Calculated properties

Within r²SCAN+rVV10, a sheet of PbAt₂ (bilayer, 180° twist, At on top of At) is found to have an electron affinity of 3.8 eV.
Within r2SCAN, InAl2GaAsPSb2 (P1) (2 + 2 superlattice) is found to have a mean electron mass of 0.19 m_e.
CVMo (P3m1) (3 + 3 superlattice) was studied in r2SCAN, where its density equals 7.523 g/cm³, its mean distance to the nearest neighbour equals 2.063 Å, its lattice constant a equals 2.974 Å, its lattice constant c equals 13.74 Å, its mean distance from V to its 3 nearest neighbours equals 2.033 Å and its mean distance from Mo to its 3 nearest neighbours equals 2.108 Å.
Within r²SCAN+D3(BJ), a sheet of VSe₂H (bilayer, 180° twist, Se on top of Se) is found to have a binding energy of the two layers of 0.331 J/m².
Li₄AgAuSb₂ (P4̄m2, no. 115) (2:2 superlattice) was studied in PBEsol, where its energy of formation equals -0.5 eV/atom.
Within PBEsol+DMFT, Ti4Zn2ON (Amm2) (1 + 1 superlattice) is found to have a largest lasting moment of a d shell in the paramagnet of 0.370 μB, a largest instantaneous moment of a d shell of 1.706 μB and a mass enhancement of the quasiparticles of 1.331.
NbPd₂ (Immm, no. 71) was studied in WC, where its energy of formation equals -0.5 eV/atom.
ordered Ta₀.₅Nb₀.₅MnFe (Imm2, no. 44) (1:1 superlattice) was studied in PBEsol, where its density of states within about 0.4 eV of the Fermi level equals 1.408 states/eV per atom.
Within PBEsol, FeCoZnSi (Pmma, no. 51) (2:2 superlattice) is found to have a net moment of 0.1 μB/atom.
Within PET-MAD-S 1.6 (machine-learned potential), IrRhGe₂ (P2₁/c, no. 14) (2:2 superlattice) is found to have an energy of formation of -0.5 eV/atom.
SnGeSe4 (I-4) (1 + 1 superlattice) was studied in GW (G0W0@r²SCAN), where its calculated band gap equals 2.6 eV.
Fe₂CoNi (Pmmm, no. 47) was studied in WC, where its net moment equals 1.7 μB/atom.
Within LDA, ordered Zr₀.₅Ti₀.₅Ge₂ (Amm2, no. 38) is found to have a density of states within about 0.4 eV of the Fermi level of 0.364 states/eV per atom.
Within PBEsol, Ru₃Co₂Ni (P3m1, no. 156) is found to have a lattice constant a of 2.626 Å, a lattice constant c of 12.15 Å, a density of 10.98 g/cm³, a mean distance to the nearest neighbour of 2.498 Å and a mean distance from Ni to its 12 nearest neighbours of 2.566 Å.
Within SCAN+rVV10, CrRh3Zn2 (P4/mmm) is found to have a density of states within about 0.4 eV of the Fermi level of 0.573 states/eV per atom, a spin polarisation near the Fermi level of 39.38 % and a largest spin moment on one atom of 2.572 μB.
GaBiS (C2/m, no. 12) was studied in rev-vdW-DF2, where its density of states within about 0.4 eV of the Fermi level equals 0.070 states/eV per atom.